Task: estimate the MACE-MPA-0 (machine-learned potential) result for ordered TaReS2.5Te1.5 (P3m1, No. 156) (remark: doubtful: it includes the strain energy of another functional's geometry).
Answer: ΔEf -0.48 eV atom⁻¹

Task: estimate the r2SCAN result for ordered Sr0.5Ca0.5Mn4As2 (P2/m, No. 10) (remark: doubtful: the cells may be in different spin or electronic states, so their differences needn't come from the stated change).
Answer: ΔEf -0.40 eV atom⁻¹

Q: What does rev-vdW-DF2 give for TaPt4SSe9 (P3m1)?
A: The ΔEf is -0.46 eV atom⁻¹.

Task: estimate the r2SCAN result for ordered Cd0.5Zn0.5Se0.875Te0.125 (Pmm2, No. 25) (remark: doubtful: it includes the strain energy of another functional's geometry).
Answer: ΔEf -0.74 eV atom⁻¹

Task: estimate the HSE06 result for BePb3S4 (I-42m).
Answer: ΔEf -0.44 eV atom⁻¹

Task: estimate the rSCAN result for C6H3I2NSe3 (P-1) (remark: doubtful: it includes the strain energy of another functional's geometry).
Answer: ΔEf 0.21 eV atom⁻¹

Task: estimate the HSE06 result for SrGaBi2 (P4/mmm, No. 123).
Answer: ΔEf -0.42 eV atom⁻¹

Task: estimate the PET-OMat-S (machine-learned potential) result for ordered Sn1.5GeSi0.5N4 (R3m, No. 160).
Answer: ΔEf 0.06 eV atom⁻¹

Q: What does RPA@r2SCAN give for Ni2CuAl4 (R-3m, No. 166)?
A: The ΔEf is -0.23 eV atom⁻¹.

Q: What does OFR2 give for Pb4HgTe5 (I4/mmm, No. 139) (remark: doubtful: it includes the strain energy of another functional's geometry)?
A: The ΔEf is -0.35 eV atom⁻¹.

Q: What does PBEsol give for Ge3Sn4 (C2/m, No. 12)?
A: The ΔEf is 0.12 eV atom⁻¹.

Q: What does PBEsol give for Cs2TiCl4IBr (I4mm, No. 107)?
A: The ΔEf is -1.78 eV atom⁻¹.

Q: What does PET-OMat-S (machine-learned potential) give for ordered Sr0.25Ca0.75Cu (P3m1, No. 156)?
A: The ΔEf is -0.12 eV atom⁻¹.

Task: estimate the HSE06 result for Zr3SnSi (Cmmm, No. 65) (remark: doubtful: it includes the strain energy of another functional's geometry).
Answer: ΔEf -0.76 eV atom⁻¹

Q: What does r2SCAN give for Sr3CuRuO6 (C2/c, No. 15) (remark: doubtful: it includes the strain energy of another functional's geometry)?
A: The ΔEf is -2.22 eV atom⁻¹.

Q: What does GAM give for MgHf2B6 (P6/mmm)?
A: The ΔEf is -0.56 eV atom⁻¹.